{"formula": "thermal (plasma-free) ALD of Mo on Mo(111), MoCl4 + CH3OH chemistry", "case": "doses: 10 Pa for 2 s then 100 Pa for 10 s, with 5 s purges", "xc": "a mean-field microkinetic model on rev-vdW-DF2 (worse than guessing on published processes)", "remark": "this model missed its lab check; saturation is unsure, as dense layers rebuild the surface; no growth of Mo, with solid C favoured; that may be false, as this functional puts deposition too far uphill; not yet steady", "net Mo growth per cycle (300 °C) [atoms/nm²]": 0.10}